r2SCAN+rVV10 run on K2PuS3 (C2/m) finished: saturation magnetization = 0.29 T